First-principles data

Within r²SCAN+rVV10, HfO2 with the monoclinic P21/c structure, Sr acceptors on 3.12% of the cation sublattice, O-site vacancies (1.56%) providing charge compensation (clamped to the polar phase's (111) plane at 0% biaxial strain, in its own lowest orientation, one quasi-random Hf31SrO63 cell) (remark: the monoclinic phase is strongly distorted) is found to have a CN_eff(Sr) of 5.9, an average bond length of Sr of 2.410 Å, a CN_eff(Hf) of 6.1, an average bond length of Hf of 2.110 Å, a CN_eff(O) of 3.1 and an average bond length of O of 2.115 Å.